First-principles data

molybdenum (Im-3m, #229), ordered alloy with Si substituting for 1 of 16 Mo atoms, neutral Mo15Si supercell, space group Pm-3m / DFT-r2SCAN (remark: good to about 1 Å³) / solute-induced change in volume ΔV per atom of silicon, referenced to the pure matrix -3.5 Å3
AlN (P63mc), ordered alloy with Si on 1 of 8 Al sites, wurtzite structure, neutral Al7SiN8 cell of symmetry P3m1 / DFT-r2SCAN (remark: good to about 1 Å³) / solute-induced change in volume ΔV per atom of silicon, referenced to the pure matrix -0.7 Å3